Computed values

1. marcasite-type iron diphosphide (010) [Pnnm, orthorhombic], top layer P, then Fe, from the bulk band edges: r2SCAN conduction band minimum below the vacuum level 5.27 eV
2. CaSi2O5 [P-1, triclinic], N_O, Wyckoff 2i, x = 0.48, y = 0.28, z = 0.12, growth conditions giving the defect its lowest formation energy: r2SCAN with HSE06 band edges formation energy (E_F = E_g/2) 1.10 eV